{"compound": "Y2RuZnC", "space_group": "P4/mmm", "method": "HSE06 hybrid DFT", "elastic constant C33 [GPa]": 414.0, "elastic constant C44 [GPa]": 51.93, "Poisson's ratio (Hill average)": 0.253, "longitudinal speed of sound in a polycrystal [km/s]": 5.782, "transverse speed of sound in a polycrystal [km/s]": 3.323, "elastic Debye temperature [K]": 412.7}
{"compound": "CsAuMnTe2", "space_group": "Cmme", "system": "spins up-up-down", "method": "HSE06 hybrid DFT", "magnetic moment [μB/atom]": 0.33}
{"compound": "GeO2", "space_group": "Pa-3", "method": "r2SCAN meta-GGA", "shear modulus (Hill average) [GPa]": 171.0, "Young's modulus (Hill average) [GPa]": 426.6, "elastic constant C11 [GPa]": 504.5, "elastic constant C12 [GPa]": 169.7, "elastic constant C44 [GPa]": 173.4, "experimental value": "GeO2 (amorphous, vitreous): shear modulus 18.9 GPa (77 K), Young's modulus 43.3 GPa (298 K)"}
{"compound": "Y3Ni2Au3", "space_group": "P-62m", "method": "r2SCAN meta-GGA", "calculated band gap [eV]": 0.00}
{"compound": "A15 Ta3Sn", "system": "+3% uniaxial strain along [111]", "method": "HSE03", "calculated band gap [eV]": 0.00, "experimental value": "unstrained Ta3Sn (A15, Pm-3n): band gap 0 eV (a metal, no gap)"}
{"compound": "LuAgOSe", "space_group": "P4/nmm", "method": "DFT (PBEsol)", "remark": "without LO-TO splitting", "highest zone-center phonon [cm-1]": 525}
{"compound": "Ti2VMoSe8", "space_group": "Pmm2", "method": "r²SCAN+rVV10", "volume [Å³/atom]": 21.4}
{"compound": "Cu2Se3", "space_group": "Cmcm", "system": "+0.8% biaxial strain in the (010) plane", "method": "rev-vdW-DF2", "volume [Å³/atom]": 21.2}
{"compound": "RuAl2", "space_group": "Fddd", "system": "+1% biaxial strain in the (001) plane", "method": "HSE06 hybrid DFT", "calculated smallest direct gap [eV]": 1.706, "energy relative to the unstrained cell [meV/atom]": 3.148, "mean in-plane stress, positive in tension [GPa]": 3.620}
{"compound": "PtLi7", "space_group": "Fm-3m", "system": "+2% biaxial strain in the (001) plane", "method": "MACE-MPA-0 (machine-learned potential)", "volume [Å³/atom]": 15.9}
{"compound": "Zr2NiPt", "space_group": "Pmc21", "method": "DFT-LDA", "calculated band gap [eV]": 0.00}
{"compound": "Ca2ZrTiN4", "space_group": "P4mm", "method": "GLLB-SC", "calculated smallest direct gap [eV]": 2.401}
{"compound": "MnFe5Ga4", "space_group": "P4/mmm", "system": "+3.38% shear strain between [100] and [001]", "method": "DFT (PBEsol)", "mean distance to the nearest neighbour [Å]": 2.434, "shortest distance from Fe to its first shell of neighbours [Å]": 2.387}
{"compound": "cubic SrTiO3", "method": "DFT-LDA", "remark": "doubtful", "hole mass (harmonic mean over directions) [m_e]": 1.100}
{"compound": "Tl2NbO3F", "space_group": "I4mm", "method": "RPA@r²SCAN", "formation energy [eV/atom]": -2.13}
{"compound": "RbMoO3Cl", "space_group": "P21/m", "method": "HSE06 hybrid DFT", "remark": "doubtful", "electron effective mass [m_e]": 5.98}